Calculated properties

* LaCu3O4 (Pm-3n), substitutional Ag on the Cu site (Ag(Cu)), 1 in 12: DFT (PBEsol) substitution energy 0.52 eV
* K2CdSnS4 (I-4): HISS theoretical electronic band gap 3.46 eV; vs experiment: K2CdSnS4 (monoclinic): band gap = 2.2 eV
* CaY3Ni8 (Cm): DFT (PBEsol) near-Fermi-level density of states (DOS, window half-width ≈ 0.4 eV) 0.780 states/eV per atom
* CdHg3Zn2Te6 (Pm), substitutional Cl on the Te site (Cl(Te)) (site 3 of 6), 1 in 12: r2SCAN meta-GGA theoretical max. energy gap near EF 0.265 eV, theoretical gap between the highest occupied and lowest unoccupied levels 0.000 eV
* wurtzite MgTe (P63mc), substitutional Se on the Mg site (Se(Mg)), 1 in 18: r2SCAN meta-GGA theoretical max. energy gap near EF 1.405 eV, theoretical gap between the highest occupied and lowest unoccupied levels 1.405 eV; vs experiment: undoped MgTe (β, wurtzite, P63mc): band gap = 3.49 eV (direct)
* Hf2Ru (P4/mmm), (1 1 0) surface plane, 6.8 Å film: r2SCAN meta-GGA near-Fermi-level density of states (DOS, window half-width ≈ 0.2 eV) 0.775 states/eV per atom
* NbRh2Al3 (P4/mmm), (1 1 0) surface plane, 10.4 Å film: HSEsol+SOC theoretical electronic band gap 0.00 eV
* tavorite LiNiSO4F: r²SCAN+rVV10 largest atomic spin magnetic moment 1.727 μ_B